CoCuInBi (Pmn21)
functional: PBEsol
bulk modulus B: 104 GPa

Y8Cu5AuZn2 (I4/mmm)
functional: MACE-MPA-0 (machine-learned potential)
bulk modulus B: 68 GPa

Al₈RhY₂ (P4/mmm, #123)
functional: HSE06
bulk modulus B: 92 GPa

Sc₆SiZn₅ (Cmmm, #65)
functional: PBEsol
bulk modulus B: 87 GPa

InGaSe2 (Pmm2)
functional: MACE-MPA-0+D3(BJ) (machine-learned potential)
bulk modulus B: 31 GPa

Co₂Fe₃Ni₃ (P3m1, #156)
functional: MEAM (force field)
bulk modulus B: 197 GPa

Al₂CoTa (P4/mmm, #123)
functional: PET-OMat-S (machine-learned potential)
bulk modulus B: 162 GPa

AsHfTi (I4/mmm, #139)
functional: r2SCAN
bulk modulus B: 152 GPa

MgSr₈ (I4/mmm, #139)
functional: PET-MAD-S 1.6 (machine-learned potential)
bulk modulus B: 13 GPa

CaMgP₂Se₅Te (P1, #1)
functional: MACE-MPA-0+D3(BJ) (machine-learned potential)
bulk modulus B: 26 GPa

Ru3Pt3Ag4Cu4 (P-1)
functional: r2SCAN
bulk modulus B: 173 GPa

Sc5ZrAu4 (P4/mmm)
functional: SevenNet-l3i5 (machine-learned potential)
bulk modulus B: 94 GPa